{"formula": "Ni2CuGa", "sg": "P4/mmm", "case": "on the lattice of Ni2CuSn", "xc": "DFT-r2SCAN", "bulk modulus K [GPa]": 90}
{"formula": "rhombohedral MoAl₆O₁₂", "sg": "R3̄, No. 148", "xc": "DFT-HSE06", "bulk modulus K [GPa]": 242}
{"formula": "orthorhombic Cd₂Ni₃Ir₃", "sg": "Pmmm, No. 47", "xc": "MACE-MPA-0 (machine-learned potential)", "bulk modulus K [GPa]": 173}
{"formula": "rhombohedral InAg₂AuSc₄", "sg": "R3̄m, No. 166", "xc": "DFT-r2SCAN", "bulk modulus K [GPa]": 91}
{"formula": "tetragonal Ni₂PdFe₂Mn", "sg": "P4mm, No. 99", "xc": "MACE-MPA-0 (machine-learned potential)", "bulk modulus K [GPa]": 138}
{"formula": "orthorhombic ordered Si₀.₅Sn₀.₅", "sg": "Pnnm, No. 58", "xc": "SevenNet-0 (machine-learned potential)", "bulk modulus K [GPa]": 52}
{"formula": "orthorhombic Ca₄O₂TeSe", "sg": "Amm2, No. 38", "xc": "MACE-MPA-0 (machine-learned potential)", "bulk modulus K [GPa]": 50}
{"formula": "NbGeAs", "sg": "P4/nmm", "xc": "DFT-PBEsol", "bulk modulus K [GPa]": 155}
{"formula": "tetragonal Ru₂BaSiP", "sg": "I4mm, No. 107", "xc": "PET-OMAD-S (machine-learned potential)", "bulk modulus K [GPa]": 79}
{"formula": "tetragonal Cr₃HfN₂", "sg": "P4mm, No. 99", "xc": "DFT-PBEsol", "remark": "doubtful", "bulk modulus K [GPa]": 234}
{"formula": "trigonal GaB₂NP₂", "sg": "P3m1, No. 156", "case": "on the lattice of GaB2NAs2", "xc": "DFT-PBEsol", "bulk modulus K [GPa]": 102}
{"formula": "trigonal Sn₂In₃Ag₄Sb", "sg": "P3m1, No. 156", "xc": "SevenNet-l3i5 (machine-learned potential)", "bulk modulus K [GPa]": 55}
{"formula": "rhombohedral Zr₂ZnFeO₆", "sg": "R3, No. 146", "xc": "PET-OMat-S (machine-learned potential)", "bulk modulus K [GPa]": 148}
{"formula": "Sc3O", "sg": "R-3c", "xc": "SevenNet-l3i5 (machine-learned potential)", "bulk modulus K [GPa]": 120}
{"formula": "In3Ga5P6As2", "sg": "R3m", "xc": "PET-OMAD-S (machine-learned potential)", "bulk modulus K [GPa]": 68}
{"formula": "CaLuCuS3", "sg": "Cmcm", "xc": "MACE-MPA-0 (machine-learned potential)", "bulk modulus K [GPa]": 59}
{"formula": "rhombohedral TaNi₂LuO₆", "sg": "R3, No. 146", "xc": "CHGNet 0.3.0 (machine-learned potential)", "bulk modulus K [GPa]": 136}
{"formula": "AuMnS2", "sg": "P2/c", "xc": "DFT-PBEsol", "bulk modulus K [GPa]": 110}
{"formula": "UCoSb", "sg": "F-43m", "xc": "DFT-PBEsol", "remark": "doubtful", "bulk modulus K [GPa]": 133}
{"formula": "rhombohedral Al₂MnGeO₆", "sg": "R3, No. 146", "case": "on the lattice of MnAl2SnO6", "xc": "DFT-HSE06", "bulk modulus K [GPa]": 167}
{"formula": "hexagonal Au₂YMg", "sg": "P6₃/mmc, No. 194", "xc": "DFT-HSE06", "bulk modulus K [GPa]": 89}
{"formula": "rhombohedral VTa₂TiC₃", "sg": "R3m, No. 160", "xc": "PET-OMat-S (machine-learned potential)", "bulk modulus K [GPa]": 224}
{"formula": "tetragonal Sn₂HgMgP₄", "sg": "I4̄, No. 82", "xc": "DFT-r2SCAN", "bulk modulus K [GPa]": 65}
{"formula": "orthorhombic La₂SbTe", "sg": "Cmme, No. 67", "xc": "DFT-r2SCAN", "bulk modulus K [GPa]": 56}